Calculated properties

DFT-LDA gives Zr3Cu3PdSi2 (space group P-62m) (remark: doubtful: it includes the strain energy of another functional's geometry) a mixing energy relative to Zr3Cu4Si2 and Zr3Pd4Si2 in the P31m structure of 23.71 meV/atom.